At the PBE level, a free-standing 2D crystal of BiAs3Se2Te4 (lattice parameters set to BiSb3Se2Te4 values) shows a mean distance to the nearest neighbour of 2.742 Å, a height between the outermost atoms of 6.827 Å and a mean distance from the As site to its 6 nearest neighbours of 2.951 Å.

According to PBE, CaRuO2S (space group P4/mmm) (on the lattice of SrRuO2S) has a mean distance to the nearest neighbour of 2.249 Å and a mean distance from the Ca site to its 4 nearest neighbours of 2.808 Å.

According to PBEsol, GaAlO3 (space group C2/m) (on the lattice of InAlO3) has a mean distance to the nearest neighbour of 1.880 Å and a mean distance from the Ga site to its 6 nearest neighbours of 2.118 Å.

According to PBE, a sheet of Pt3SSe5 (on the lattice of Sn3SSe5) has a mean distance to the nearest neighbour of 2.508 Å, a height between the outermost atoms of 2.517 Å and a mean distance from the Pt site to its 6 nearest neighbours of 2.535 Å.

At the r2SCAN level, HgZn2O3 (space group P3m1) (lattice parameters set to CdZn2O3 values) shows a mean distance to the nearest neighbour of 1.981 Å and a mean distance from the Hg site to its 4 nearest neighbours of 2.230 Å.

According to rev-vdW-DF2, GeZnSSe (space group P-6m2) (lattice parameters set to SnZnSSe values) has a mean distance to the nearest neighbour of 2.453 Å and a mean distance from the Ge site to its 3 nearest neighbours of 2.566 Å.

According to PBE+D3(BJ), InGaSeTe (space group P3m1) (+1.5% shear, axes [0001] and [11-20]) has a mean distance to the nearest neighbour of 2.642 Å, a shortest distance from Te to its first shell of neighbours of 2.675 Å and a longest distance from Te to its first shell of neighbours of 2.805 Å.

According to PBE, defect chalcopyrite ZnGa2Se4 (under biaxial strain of +3% in the (001) plane, other dimensions fixed) has a mean distance to the nearest neighbour of 2.482 Å, a shortest distance from Zn to its first shell of neighbours of 2.536 Å and a longest distance from Zn to its first shell of neighbours of 2.536 Å.

According to r2SCAN+rVV10, WSnSe4 (space group P3m1) (lattice parameters set to WSnS4 values) has a mean distance to the nearest neighbour of 2.577 Å and a mean distance from the Se site to its 3 nearest neighbours of 2.578 Å.

At the PBEsol level, Lu2FeCoC2 (space group Pmmm) (under biaxial strain of +2.4% in the (100) plane, other dimensions fixed) shows a mean distance to the nearest neighbour of 2.018 Å, a shortest distance from Fe to its first shell of neighbours of 1.845 Å and a longest distance from Fe to its first shell of neighbours of 1.845 Å.

According to PBE, BaSrTi2O6 (space group Cm) (under biaxial strain of +3% in the (001) plane, other dimensions fixed) has a mean distance to the nearest neighbour of 2.037 Å, a shortest distance from Sr to its first shell of neighbours of 2.639 Å and a longest distance from Sr to its first shell of neighbours of 3.213 Å.

According to PBE, Zr6Au2Cu (space group C2/m) (+3.6% shear, axes [010] and [100]) has a mean distance to the nearest neighbour of 2.939 Å, a shortest distance from Zr to its first shell of neighbours of 2.936 Å and a longest distance from Zr to its first shell of neighbours of 3.380 Å.

At the PBE level, NiAg (space group R-3m) (lattice parameters set to NiCu values) shows a mean distance to the nearest neighbour of 2.515 Å and a mean distance from the Ag site to its 12 nearest neighbours of 2.521 Å.

According to PBE, Sr2TiRuO6 (space group I4/m) (on the lattice of Sr2HfRuO6) has a mean distance to the nearest neighbour of 2.161 Å and a mean distance from the Ti site to its 6 nearest neighbours of 2.012 Å.

According to r2SCAN, In4GaAs5 (space group Imm2) (+1.5% shear, axes [010] and [100]) has a mean distance to the nearest neighbour of 2.570 Å, a shortest distance from Ga to its first shell of neighbours of 2.463 Å and a longest distance from Ga to its first shell of neighbours of 2.521 Å.

According to PBE, W3N8 (space group Cmmm) (under biaxial strain of +1% in the (100) plane, other dimensions fixed) has a mean distance to the nearest neighbour of 1.980 Å, a shortest distance from W to its first shell of neighbours of 1.971 Å and a longest distance from W to its first shell of neighbours of 2.264 Å.